DFT results

1. β-Si3N4(0001) with surface group densities of 6.0 nm⁻² (OH) and 6.0 nm⁻² (NH), reaction Ru(PhEt)(Et-chd) → Ru(PhEt)* + Et-chd (Ru(PhEt)(Et-chd) = (1-ethyl-1,4-cyclohexadiene)(ethylbenzene)ruthenium), surface cell area 1.50 nm², p = 10 Pa: transition-state theory on HSE06-D3(BJ)//r2SCAN+rVV10 (remark: r2SCAN+rVV10 missed its lab check on sticking probabilities; a lower path may exist; from a constrained structure, not a true saddle; the slab has a lower form; with estimated vibrations) common logarithm of the forward reaction rate coefficient (per second, from the adsorbed state) at 250 °C -13.7
2. Cu2O(100) slab with 5.6 bridge-bonded OH per nm² (native Cu oxide model), reaction O-H* + Ru(cymene)(chd) → O-Ru(chd)(cymene·H)* (Ru(cymene)(chd) = (1,3-cyclohexadiene)(p-cymene)ruthenium), surface cell area 1.43 nm², p = 10 Pa: transition-state theory on optB88-vdW//r2SCAN+rVV10 (remark: r2SCAN+rVV10 missed its lab check on sticking probabilities; a lower path may exist; crowded by its periodic images; with estimated vibrations) common logarithm of the forward reaction rate coefficient (per second, from the adsorbed state) at 250 °C -5.7
3. a-SiO2 slab with 4.1 surface OH per nm², reaction O-[C8H11O2Si]* + HfCp(NMe2)3 → O-Hf(C5H5)(NMe2)2* + [C8H11O2Si]NMe2 (HfCp(NMe2)3 = (cyclopentadienyl)tris(dimethylamido)hafnium) at a full inhibitor layer of trimethoxy(phenyl)silane (bound by SiPh(OMe)3 + H* → SiC8H11O2* + CH4O; 2.1 per nm²), surface cell area 1.45 nm², p = 10 Pa: transition-state theory on optB88-vdW//r2SCAN+rVV10 (remark: not checked against measurements; one patch of a glass that a learned potential made; the slab has a lower form; with estimated vibrations) common logarithm of the forward reaction rate coefficient (per second, from the adsorbed state) at 250 °C -16.1
4. a-HfO2 slab with 6.7 surface OH per nm², reaction Hf(NMe2)4 → HfC8H24N4(H)* (in which the surface's O-H bond parts, with what it took from the surface in brackets; Hf(NMe2)4 = tetrakis(dimethylamido)hafnium) at a full inhibitor layer of pivalic acid (bound by tBuCOOH + OH* → C5H9O2* + H2O; 3.3 per nm²), less one molecule per cell,, surface cell area 1.19 nm², p = 10 Pa: transition-state theory on rev-vdW-DF2//r2SCAN+rVV10 (remark: not checked against measurements; an unconfirmed saddle; one patch of a glass that a learned potential made; with estimated vibrations) common logarithm of the forward reaction rate coefficient (per second, from the adsorbed state) at 250 °C 2.9
5. bare tungsten(110), reaction [C5H4N]* + HfI4 → I* + [C5H4N]HfI3* at a full inhibitor layer of pyridine (bound by pyridine → C5H4N* + ½ H2; 4.7 per nm²), surface cell area 1.48 nm², p = 10 Pa: transition-state theory on rev-vdW-DF2//r2SCAN+rVV10 (remark: not checked against measurements; from a constrained structure, not a true saddle; with estimated vibrations) common logarithm of the forward reaction rate coefficient (per second, from the adsorbed state) at 250 °C -4.0
6. Si(100)-(2×1), with one H on each dimer atom, reaction Si-H* + HfCp2Me2 → Si-Me* + HfH(C5H5)2Me (HfCp2Me2 = bis(cyclopentadienyl)dimethylhafnium), 1.18 nm² cell, gas at 10 Pa: transition-state theory on rev-vdW-DF2//r2SCAN+rVV10 (remark: this method missed its lab check on sticking probabilities; with estimated vibrations) common logarithm of the forward reaction rate coefficient (per second, from the adsorbed state) at 250 °C 0.3
7. bare ruthenium(0001), reaction Ru(EtCp)2 → C14H17Ru* + H* (by C-H scission; Ru(EtCp)2 = bis(ethylcyclopentadienyl)ruthenium) at a full inhibitor layer of butylphosphonic acid (bound by BuPO3H2 → PC4H10O3* + ½ H2; 5.7 per nm²), surface cell area 1.57 nm², p = 10 Pa: transition-state theory on optB88-vdW//r2SCAN+rVV10 (remark: not checked against measurements; a structure isn't fully relaxed; a surface atom is drawn up, over an unknown barrier; from a constrained structure, not a true saddle; the reference layer relaxed to a lower form; with estimated vibrations) common logarithm of the forward reaction rate coefficient (per second, from the adsorbed state) at 250 °C -64.0
8. bare molybdenum(110), reaction ZnEt2 → ZnC2H5* + C2H5* (ZnEt2 = diethylzinc), surface cell area 1.12 nm², p = 10 Pa: transition-state theory on optB88-vdW//r2SCAN+rVV10 (remark: r2SCAN+rVV10 missed its lab check on sticking probabilities; from a constrained structure, not a true saddle; with estimated vibrations) common logarithm of the forward reaction rate coefficient (per second, from the adsorbed state) at 250 °C -5.3
9. bare cobalt(0001), reaction Ti(NMe2)4 → Ti(NMe2)3* + NMe2* (Ti(NMe2)4 = tetrakis(dimethylamido)titanium), surface cell area 0.84 nm², p = 10 Pa: transition-state theory on optB88-vdW//r2SCAN+rVV10 (remark: r2SCAN+rVV10 missed its lab check on sticking probabilities; crowded by its periodic images; the saddle may be that of another motion) common logarithm of the forward reaction rate coefficient (per second, from the adsorbed state) at 250 °C 8.6
10. bare Cu(111), reaction [C4H9S]* + Hf(OiPr)4 → OiPr* + [C4H9S]Hf(OiPr)3* (Hf(OiPr)4 = tetraisopropoxohafnium) at a full inhibitor layer of butanethiol (bound by BuSH → C4H9S* + ½ H2; 6.1 per nm²), 1.48 nm² cell, gas at 10 Pa: transition-state theory on optB88-vdW//r2SCAN+rVV10 (remark: not checked against measurements; a higher saddle may lie on the way; a surface atom is drawn up, over an unknown barrier; an inhibitor lifts off the surface, over an unknown barrier; an unconfirmed saddle; with estimated vibrations) common logarithm of the forward reaction rate coefficient (per second, from the adsorbed state) at 250 °C -11.2
11. a-Al2O3 slab with 7.2 surface OH per nm², reaction O-H* + Ru(EtCp)2 → O-Ru(EtCp)* + EtCpH (Ru(EtCp)2 = bis(ethylcyclopentadienyl)ruthenium) at a full inhibitor layer of butylphosphonic acid (bound by BuPO3H2 + OH* → PC4H10O3* + H2O; 5.4 per nm²), less one molecule per cell,, surface cell area 1.11 nm², p = 10 Pa: transition-state theory on optB88-vdW//r2SCAN+rVV10 (remark: not checked against measurements; a structure isn't fully relaxed; from a constrained structure, not a true saddle; one patch of a glass that a learned potential made; the reference layer relaxed to a lower form; the slab has a lower form; with estimated vibrations) common logarithm of the forward reaction rate coefficient (per second, from the adsorbed state) at 250 °C -50.5
12. pristine C54-TiSi2(001), reaction MoO2Br2 → MoOBr2* + O*, surface cell area 1.57 nm², p = 10 Pa: transition-state theory on rev-vdW-DF2//r2SCAN+rVV10 (remark: this method missed its lab check on sticking probabilities; a higher saddle may lie on the way; includes a rearrangement of the surface; its electronic state is in doubt; other bonds change too; the slab has a lower form; with estimated vibrations) common logarithm of the forward reaction rate coefficient (per second, from the adsorbed state) at 250 °C 9.7
13. a-Ta2O5 slab with 4.7 surface OH per nm², reaction O-H* + MoO2Cl2 → O-MoOCl2(OH)* at a full inhibitor layer of butylphosphonic acid (bound by BuPO3H2 + OH* → PC4H10O3* + H2O; 4.7 per nm²), less one molecule per cell,, surface cell area 1.27 nm², p = 10 Pa: transition-state theory on rev-vdW-DF2//r2SCAN+rVV10 (remark: not checked against measurements; a surface atom is drawn up, over an unknown barrier; an unconfirmed saddle; one patch of a glass that a learned potential made; the reference layer relaxed to a lower form; the slab has a lower form; with estimated vibrations) common logarithm of the forward reaction rate coefficient (per second, from the adsorbed state) at 400 °C -3.2
14. amorphous WO3 surface bearing 4.1 OH groups per square nanometer, a model of the native oxide on W metal, reaction butanal → C4H7O* + H* (by C-H scission), surface cell area 1.46 nm², p = 10 Pa: transition-state theory on HSE06-D3(BJ)//r2SCAN+rVV10 (remark: r2SCAN+rVV10 missed its lab check on sticking probabilities; a higher saddle may lie on the way; an unconfirmed saddle; its electronic state is in doubt; one patch of a glass that a learned potential made; with estimated vibrations) common logarithm of the forward reaction rate coefficient (per second, from the adsorbed state) at 250 °C -11.3
15. TiN(100) (clean surface), reaction [C5H7O2]* + RuCp2 → C5H5* + [C5H7O2]Ru(C5H5)* (RuCp2 = bis(cyclopentadienyl)ruthenium) at a full inhibitor layer of acetylacetone (enol) (bound by Hacac → C5H7O2* + ½ H2; 3.4 per nm²), less one molecule per cell,, surface cell area 1.78 nm², p = 10 Pa: transition-state theory on optB88-vdW//r2SCAN+rVV10 (remark: not checked against measurements; from a constrained structure, not a true saddle; with estimated vibrations) common logarithm of the forward reaction rate coefficient (per second, from the adsorbed state) at 250 °C -34.5
16. a-TiO2 slab with 4.1 surface OH per nm², reaction Ru(tmm)(CO)3 → Ru(tmm)(CO)2* + CO (Ru(tmm)(CO)3 = tricarbonyl(trimethylenemethane)ruthenium) at a full inhibitor layer of 3-hexyne (bound by hexyne + H* → C6H11*; 2.7 per nm²), less one molecule per cell,, surface cell area 1.46 nm², p = 10 Pa: transition-state theory on HSE06-D3(BJ)//r2SCAN+rVV10 (remark: not checked against measurements; an unconfirmed saddle; one patch of a glass that a learned potential made; with estimated vibrations) common logarithm of the forward reaction rate coefficient (per second, from the adsorbed state) at 250 °C -3.4
17. bare Pt(111), reaction [C2H5O]* + Ru(tmm)(CO)3 → [C2H5O]Ru(tmm)(CO)2* + CO (Ru(tmm)(CO)3 = tricarbonyl(trimethylenemethane)ruthenium) at a full inhibitor layer of ethanol (bound by EtOH → C2H5O* + ½ H2; 4.2 per nm²), less one molecule per cell,, 1.67 nm² cell, gas at 10 Pa: transition-state theory on optB88-vdW//r2SCAN+rVV10 (remark: not checked against measurements; with estimated vibrations) common logarithm of the forward reaction rate coefficient (per second, from the adsorbed state) at 250 °C -4.6
18. dimerized (100) face of Si0.5Ge0.5 (2×1 reconstruction, every dimer atom singly H-terminated), reaction Si-H* + SiMe3(NMe2) → Si-NMe2* + SiHMe3 (SiMe3(NMe2) = (dimethylamino)trimethylsilane), surface cell area 1.22 nm², p = 10 Pa: transition-state theory on HSE06-D3(BJ)//r2SCAN+rVV10 (remark: r2SCAN+rVV10 missed its lab check on sticking probabilities; one random arrangement of the alloy; with estimated vibrations) common logarithm of the forward reaction rate coefficient (per second, from the adsorbed state) at 250 °C -2.0
19. AlN(0001) surface terminated by NH2 on three quarters of the top Al and by NH3 on the remaining quarter, reaction NH2* + Hacac → acac* + NH3 (Hacac = acetylacetone (enol)), surface cell area 1.00 nm², p = 10 Pa: transition-state theory on rev-vdW-DF2//r2SCAN+rVV10 (remark: this method missed its lab check on sticking probabilities; an upper limit; from a constrained structure, not a true saddle; the polar slab has an unscreened field; with estimated vibrations) common logarithm of the forward reaction rate coefficient (per second, from the adsorbed state) at 250 °C -24.8
20. model Ru native oxide: disordered RuO2 overlayer on Ru(0001), 3.8 OH per nm², reaction O-[C4H12NSi]* + MoCl5 → O-MoCl4* + [C4H12NSi]Cl at a full inhibitor layer of bis(dimethylamino)dimethylsilane (bound by SiMe2(NMe2)2 + H* → SiC4H12N* + C2H7N; 1.9 per nm²), surface cell area 1.57 nm², p = 10 Pa: transition-state theory on rev-vdW-DF2//r2SCAN+rVV10 (remark: not checked against measurements; a structure isn't fully relaxed; an upper limit; from a constrained structure, not a true saddle; its electronic state is in doubt; one patch of a glass that a learned potential made; the adsorbed precursor is ionized, so this holds only at about one per cell; the true top may be higher; with estimated vibrations) common logarithm of the forward reaction rate coefficient (per second, from the adsorbed state) at 400 °C -8.4
21. hydroxylated monoclinic ZrO2(-111), with 4.5 bridging OH per nm², carrying the product of Mo(CO)6 → Mo(CO)5* + CO, reaction Mo(CO)5* + H2 → Mo(CO)4(H2)* + CO, surface cell area 1.33 nm², p = 10 Pa: transition-state theory on ωB97M-V//r2SCAN+rVV10 (remark: not checked against measurements; the ligand could probably leave far faster unaided) common logarithm of the forward reaction rate coefficient (per second, from the adsorbed state) at 250 °C 4.2